Computed values

crystal, case, method, remark, result
"initially bare Si0.5Ge0.5(100), with buckled dimers (p(2×2)), after adsorbing 4.9 F per nm²", "reaction 1/2 F2(g) → F(surface), 1.23 nm² cell", HSE06//r2SCAN+rVV10, "r2SCAN+rVV10 missed its lab check on metals; a rebuilt layer, which a real surface needn't reach; one random arrangement of the alloy", "mean ΔE_rxn from zero up to this coverage -4.37 eV; avg. reaction energy, initial coverage 3.3 nm⁻², final coverage as stated -3.97 eV"
"initially bare Mo(100), after adsorbing 10.1 Cl per nm²", "reaction 1/2 Cl2(g) → Cl(surface), 0.79 nm² cell", rev-vdW-DF2//r2SCAN+rVV10, r2SCAN+rVV10 missed its lab check; r2SCAN+rVV10's magnetism here may be an artefact, "mean ΔE_rxn from zero up to this coverage -2.83 eV; avg. reaction energy, initial coverage 7.6 nm⁻², final coverage as stated -2.24 eV"
initially clean m-HfO2(-111) with substitutional S_O at an areal density of 5.3 nm⁻², "reaction O(surface) + H2S(g) → S(surface) + H2O(g), cell area 1.31 nm²", rev-vdW-DF2//r2SCAN+rVV10, not checked against measurements, "mean ΔE_rxn from zero up to this coverage 0.20 eV; avg. reaction energy, initial coverage 3.1 nm⁻², final coverage as stated 0.53 eV"
"initially bare NiAl(110), after adsorbing 13.0 S per nm²", "reaction H2S(g) → S(surface) + H2(g), 0.92 nm² cell", RPBE//r2SCAN+rVV10, "r2SCAN+rVV10 missed its lab check; a rebuilt layer, which a real surface needn't reach", mean ΔE_rxn from zero up to this coverage -0.66 eV
"initially bare amorphous InGaZnO4, after replacing 12.0 O per nm² by S", "reaction O(surface) + 1/2 S2(g) → S(surface) + 1/2 O2(g), 1.16 nm² cell", HSE06//r2SCAN+rVV10, "not checked against measurements; a rebuilt layer, which a real surface needn't reach; one patch of a glass that a learned potential made; the slab may be too thin", mean ΔE_rxn from zero up to this coverage 0.83 eV
"originally adsorbate-free Si(100) with buckled dimer rows in p(2×2) order, with 5.1 F nm⁻² added by adsorption", "reaction F(g) → F(surface), cell area 1.18 nm²", rev-vdW-DF2//r2SCAN+rVV10, r2SCAN+rVV10 missed its lab check on metals, mean ΔE_rxn from zero up to this coverage -5.77 eV
"rearranged form of bare C54-TiSi2(001), after adsorbing 0.6 Cl per nm²", "reaction Cl(g) → Cl(surface), 1.57 nm² cell", r2SCAN+rVV10, "not checked against measurements; a rebuilt layer, which a real surface needn't reach", mean ΔE_rxn from zero up to this coverage -4.23 eV
"initially bare Al(110), after adsorbing 2.2 Cl per nm²", "reaction Cl(g) → Cl(surface), 0.90 nm² cell", rev-vdW-DF2//r2SCAN+rVV10, r2SCAN+rVV10 missed its lab check, mean ΔE_rxn from zero up to this coverage -3.77 eV